Calculated properties

Calculations on a neutral tellurium-on-silver antisite (Te_Ag) in silver indium telluride (space group R-3m) (28-atom simulation cell, with respect to the elemental phases) with DFT-r2SCAN yield an E_form of 0.46 eV.
With vdW-DF-cx, we obtain for a neutral vacant cobalt site (Va_Co) in Al4CoNiPt2 (space group Amm2) (biaxially strained by +1.5% in the (001) plane (ordered-cell indices), supercell of 32 atoms, chemical potentials of the pure elements) (remark: doubtful: it includes the strain energy of another functional's geometry) an E_form of 0.78 eV.
Calculations on a neutral phosphorus-on-manganese antisite (P_Mn) in FeMnP2 (space group Pmn2_1) (32-atom simulation cell, with respect to the elemental phases) with DFT-PBEsol yield an E_form of 3.45 eV.
With DFT-PBEsol, we obtain for a neutral Ni-on-Si antisite (next to 2 Co, 4 Si and 2 Ti) in Ti2CoNiSi8 (space group Cmmm) (24-atom cell, from the pure elements) (remark: doubtful: it includes the strain energy of another functional's geometry) an E_form of 1.06 eV.
Calculations on a neutral C interstitial in Zn3CS (space group R32) (30-atom cell, from the pure elements) with PET-OMat-S (machine-learned potential) yield an E_form of 1.88 eV.
With DFT-PBE, we obtain for a neutral vacant tungsten site (Va_W) in 2H-tungsten diselenide (24-atom supercell, Se-rich conditions) (remark: doubtful: it includes the strain energy of another functional's geometry) an E_form of 2.93 eV.
With DFT-PBE, we obtain for a neutral Mg vacancy in MgAlInTiN4 (space group P3m1) (32-atom cell, from the pure elements) (remark: doubtful: it includes the strain energy of another functional's geometry) an E_form of 4.71 eV.
With DFT-PBEsol, we obtain for a neutral magnesium-on-zinc antisite (Mg_Zn) in MgO2Zn (space group R-3m) (28-atom simulation cell, with respect to the elemental phases) an E_form of -2.87 eV.